Calculations on interstitial C at the asymmetric 35.4° grain boundary (1 -4 1)/(-11 -4 5) (Σ27) in fcc Cu (site ranked 59 of 65 from the most stable by a learned potential, 1.23 solute atoms per nm²) with r2SCAN (remark: not checked against measurements) yield a segregation energy relative to the most stable bulk Cu site (negative = bound) of -0.14 eV.